First-principles data

| crystal | system | theory | remark | diameter of the widest opening once the most weakly held molecule is removed [Å] | fraction of the surface covered by the molecules' van der Waals spheres | diameter of the widest opening [Å] | mean height of the molecules' top atoms above the surface [Å] |
|---|---|---|---|---|---|---|---|
| (101)-oriented α-cristobalite SiO2 capped with 4.9 NH2 per nm² of surface | full inhibitor layer of butanethiol (bound by BuSH + NH2* → C4H9S* + NH3), surface cell area 1.63 nm², 4.9 molecules nm⁻² | r2SCAN+rVV10 | the slab has a lower form; this layer may not form | 2.6 | 1 | 0.5 | 5.1 |